Within MACE-MPA-0 (machine-learned potential), AlBP2 (P-4m2) (remark: doubtful: the cell and its end members may not have kept one structure) is found to have an energy of mixing from AlP and BP in the F-43m structure of 278.3 meV/atom.
Al3BP4 (P-43m, cubic) was studied in MACE-MPA-0 (machine-learned potential), where its energy of mixing from AlP and BP in the F-43m structure equals 164.2 meV/atom.